PET-OMAD-S (machine-learned potential) predicts that antiperovskite Ca3PbO [Pm-3m] has a lowest ω_opt(Γ) (< 0 if imaginary) of 103.6 cm⁻¹.

GGA-PBEsol gives ScYAs₂ [No. 123] a lowest ω_opt(Γ) (< 0 if imaginary) of 97.30 cm⁻¹.